Simulation summary

At the HSE06 level, V5Ru [No. 65] shows a lowest optical phonon frequency at Γ (imaginary shown as negative) of 196.6 cm-1.
At the HSE06+BSE level, CaF2 [Fm-3m] shows an electron–hole binding energy of the lowest direct excitonic state of 1.268 eV, an optical gap (lowest bright exciton) of 8.395 eV and a refractive index at 589 nm including excitonic effects of 1.474. As measured, CaF2 (Fm-3m) has an exciton binding energy of 1 eV (single crystal, from exciton peak to conduction band bottom, spectra accuracy about 0.6 eV, X-ray emission/quantum yield spectra) and a refractive index of 1.4338 (cubic, single crystal, at 589 nm, 298 K).
At the r2SCAN level, Li2Zn2AsP [No. 8] shows an εs of 19.9.
According to SOGGA, KAgZn3SO3 [No. 8] has a conduction-band effective mass of 0.21 m0.
At the PBEsol level, ScMoSnN [No. 187] shows a cell volume per atom of 15.1 Å³/atom.
According to PBEsol, Co2RuSi2 [No. 69] has a density of states within about 0.4 eV of the Fermi energy of 1.147 states/eV per atom and a highest Γ-point phonon frequency of the simulation cell of 545.2 cm-1.
According to r2SCAN, Fr2AgGaF6 [No. 225] (under biaxial strain of +0.75% in the (111) plane) has a strain energy per atom of 0.449 meV atom⁻¹ and an average in-plane normal stress (+ tensile, − compressive) of 0.538 GPa.
At the PBEsol level, LaIrSiN [No. 129] shows an electron-phonon resistivity at 300 K of 36.3 μΩ·cm.
At the r2SCAN level, Ag2GaAlO4 [No. 51] shows a conduction-band effective mass of 0.42 m0.
At the BEEF-vdW level, Ti3NbAl4 [No. 5] shows a formation enthalpy of -0.32 eV per atom.
According to PBEsol+DMFT, Sc2FeCuCo4C2 [No. 139] (pressurized to 2 GPa) has a long-time d-shell moment in the paramagnet (maximum over sites) of 0.396 Bohr magnetons, a largest instantaneous d-shell magnetic moment of 1.771 Bohr magnetons and a quasi-particle mass in units of the bare band mass of 1.438.
At the GFN1-xTB (tight binding) level, Ga5BP6 [No. 25] (remark: without LO-TO splitting) shows a top zone-centre optical mode of 565 cm-1.